DFT results

Crystal; Space group; Case; Method; sum of Mg atomic spin populations [electrons]; sum of N atomic spin populations [electrons]; sum of O atomic spin populations [electrons]; sum of Ti atomic spin populations [electrons]
MgO; Fm-3m; N on O's site next to Ti on Mg's site, charge -1, spin 1, about C2 symmetry; DD-PBE0 on HSE06 geometries; 0.07; 0.03; 0.22; 1.67